DFT results

the BaPdZn$_2$ (11-20) surface in R3m, #160 (film 8.8 angstroms in thickness) was studied in r²SCAN, where its mean nearest-neighbour (NN) spacing equals 2.695 Å, its vertical distance between the film's topmost and bottommost nuclei equals 7.252 Å and its shortest nearest-neighbor distance equals 2.496 Å.
Within PBEsol, a neutral Co vacancy (site 1 of 3) in NbMoCo4 in R-3m (36-atom cell) is found to have an average outward displacement of the defect's nearest neighbors of -0.043 Å and a largest host-atom relaxation distance of 0.205 Å.
The $\mathrm{K_{Ca}}$ defect (site 1 of 2) in Ca$_3$V$_2$O$_8$ in C2/m, #12 (x_K = 8.33%) was studied in PBEsol, where its a-axis length equals 9.991 Å, its b equals 5.486 Å, its c equals 6.785 Å, its average distance from the dopant site to its 6 nearest neighbors equals 2.678 Å and its per-atom volume change ΔV/V$_0$ equals 1.994 %.
Within r²SCAN, Re$_3$SnS$_4$Te$_4$ in R3m, #160 is found to have a D(E) averaged from about 0.4 eV below to about 0.4 eV above E$_F$ of 0.396 states/eV per atom.
Within rVV10, TiSnTaS$_6$ in Cm, #8 is found to have an average volume per atom of 21.5 Å³/atom.
Within LDA, the $\mathrm{Co_{Cu}}$ defect in Cu$_2$GeTe$_3$ in Cm, #8 (1 out of 10) is found to have a D(E) averaged from about 0.4 eV below to about 0.4 eV above E$_F$ of 0.332 states/eV per atom, an electron spin polarization in an energy window around E$_F$ of -14.76 %, a total spin moment per cell of 1.836 Bohr magnetons and a max. atomic spin moment m$_s$ of 1.580 Bohr magnetons.
The $\mathrm{In_{Ti}}$ defect (site 1 of 2) in NbTi$_3$O$_8$ in C2/m, #12 (1 out of 12) was studied in HSE06 (remark: doubtful: the cells may differ in a second way, such as a distortion that only some of them made, so their differences needn't come from the stated change), where its D(E) averaged from about 0.4 eV below to about 0.4 eV above E$_F$ equals 0.233 states/eV per atom.
the HgSe (100) surface in Pmmn, #59 (film 4.3 angstroms in thickness) was studied in r²SCAN, where its IP equals 5.71 eV. Experiment gives HgSe (F-43m) an ionisation energy of 5.8 eV (photoelectric threshold).
Within HSE06, the (001) surface of La2Ni3Si2 in C2/m (11.9 Å film) is found to have a WF of 3.61 eV.
the LaIrZn (100) surface in Pnma, #62 (film 10.6 angstroms in thickness) was studied in PBEsol, where its D(E) averaged from about 0.2 eV below to about 0.2 eV above E$_F$ equals 0.580 states/eV per atom.
The neutral $\mathrm{As_{i}}$ defect in In$_7$P$_2$As$_2$Sb$_3$ in I-4m2, #119 (28-atom supercell) was studied in HSE06, where its computed largest energy gap near the Fermi level equals 0.250 eV and its computed gap between the highest occupied and lowest unoccupied levels equals 0.000 eV.
The neutral $\mathrm{V_{Sc}}$ defect in ordered ScGa$_{2.5}$Al$_{0.5}$ in Pbam, #55 (32-atom supercell) was studied in r2SCAN+SOC, where its D(E) averaged from about 0.4 eV below to about 0.4 eV above E$_F$ equals 0.340 states/eV per atom.
Within HSE06, Rh substituting for Ni in NiTa2O6 in P42/mnm (1 in 4) (remark: doubtful: the moment doesn't fit the electron count, so bands are partly filled on this k-mesh) is found to have a computed largest energy gap near the Fermi level of 2.232 eV, a computed gap between the highest occupied and lowest unoccupied levels of 0.000 eV, a total spin moment per cell of 6 Bohr magnetons and a max. atomic spin moment m$_s$ of 1.736 Bohr magnetons.
Within HSE06, the neutral $\mathrm{V_{Te}}$ defect in Pd$_5$Ag$_2$Te in I4mm, #107 (32-atom supercell) is found to have a D(E) averaged from about 0.4 eV below to about 0.4 eV above E$_F$ of 0.347 states/eV per atom.
Within r²SCAN, In substituting for Pb (site 4 of 4) in Pb4Sn3Se2Te5 in Cm (1 in 12) is found to have an a-axis length of 7.761 Å, a b of 4.487 Å, a c of 25.83 Å, an average distance from the dopant site to its 6 nearest neighbors of 3.194 Å and a per-atom volume change ΔV/V$_0$ of -0.694 %.
Within HSE06, Pt substituting for Sn in chalcopyrite ZnSnP2 in I-42d (1 in 10) (remark: doubtful: it includes the strain energy of another functional's geometry) is found to have a substitution energy E$_{sub}$ of 1.62 eV.
Within PBEsol+DMFT, the Y$_3$MnAl$_3$Si$_2$ (10-10) surface in P-62m, #189 (film 11.8 angstroms in thickness) (remark: not the ground state) is found to have a maximum long-time d-shell magnetic moment in the paramagnetic phase of 2.549 Bohr magnetons and a highest instantaneous on-site magnetic moment of the d electrons of 2.931 Bohr magnetons.
InS in Pnnm, #58 was studied in DD-r2SCANH, where its computed largest energy gap near the Fermi level equals 2.422 eV and its computed gap between the highest occupied and lowest unoccupied levels equals 2.422 eV. As measured, it has a band gap of 1.9 eV (orthorhombic).
Within OFR2, Ni$_6$Co$_3$Cu$_2$Al in Immm, #71 is found to have a D(E) averaged from about 0.4 eV below to about 0.4 eV above E$_F$ of 0.996 states/eV per atom, an electron spin polarization in an energy window around E$_F$ of -55.21 % and a max. atomic spin moment m$_s$ of 1.843 Bohr magnetons.
The (10-10) surface of Pd6Cu2Ge in P-62m (18.8 Å film) was studied in HSE03, where its computed E$_{gap}$ equals 0.00 eV.
Within PBEsol, the (11-20) surface of La2CoCuO6 in R-3 (10.9 Å film) (remark: doubtful: the cell isn't fully relaxed) is found to have a surface energy of 1.03 J/m2.
O substituting for S (site 2 of 3) in Cr5S8 in C2/m (1 in 16) was studied in PBEsol+DMFT (remark: not the ground state), where its maximum long-time d-shell magnetic moment in the paramagnetic phase equals 3.104 Bohr magnetons and its highest instantaneous on-site magnetic moment of the d electrons equals 3.351 Bohr magnetons.
Within HSEsol, the (010) surface of GeSiO4 in Cmmm (12.3 Å film) is found to have a computed E$_{gap}$ of 4.39 eV.
Within r²SCAN, Cs2KHSe2O8 in C2/m (remark: doubtful) is found to have an orientationally averaged effective hole mass (harmonic average) of 5.539 m0.
The $\mathrm{Si_{Al}}$ defect (site 1 of 4) in Al$_7$P$_6$As in Imm2, #44 (1 out of 14) was studied in DD-RSH-CAM (remark: doubtful), where its total spin moment per cell equals 0.000 Bohr magnetons and its max. atomic spin moment m$_s$ equals 0.000 Bohr magnetons.
the Ta$_5$WMo$_6$ (001) surface in Immm, #71 (film 20.3 angstroms in thickness) was studied in PBEsol, where its surface energy equals 3.05 J/m2.
Within BEEF-vdW, the ScCuIn (11-20) surface in P6$_3$/mmc, #194 (film 4.5 angstroms in thickness) is found to have a D(E) averaged from about 0.2 eV below to about 0.2 eV above E$_F$ of 1.212 states/eV per atom.
The neutral $\mathrm{Pt_{Se}}$ defect (next to 3 Sn) in SnPtSe$_4$ in P-3m1, #164 (24-atom supercell) was studied in rev-vdW-DF2, where its D(E) averaged from about 0.4 eV below to about 0.4 eV above E$_F$ equals 0.204 states/eV per atom.
The neutral $\mathrm{Ga_{Al}}$ defect (next to 4 Al, 4 Ga and 4 Nb) in ordered NbGa$_{1.5}$Al$_{1.5}$ in P-4m2, #115 (32-atom supercell) was studied in r²SCAN, where its computed gap between the highest occupied and lowest unoccupied levels equals 0.000 eV.
CaIrAl$_6$ in P4/mmm, #123 was studied in PBEsol, where its D(E) averaged from about 0.4 eV below to about 0.4 eV above E$_F$ equals 0.369 states/eV per atom.
The (010) surface of Cd2P3I in C2/c (4.6 Å film) was studied in r²SCAN, where its surface energy equals 0.72 J/m2.
Within LDA, L12 TiIr$_3$ in Pm-3m, #221 is found to have a D(E) averaged from about 0.4 eV below to about 0.4 eV above E$_F$ of 0.739 states/eV per atom.